Simulation summary

[AM05] C15 ZrCo₂ (Fd3̄m), Hf at the Zr position (Hf_Zr), 1 in 8 (remark: doubtful: it includes the strain energy of another functional's geometry): substitution energy = -0.15 eV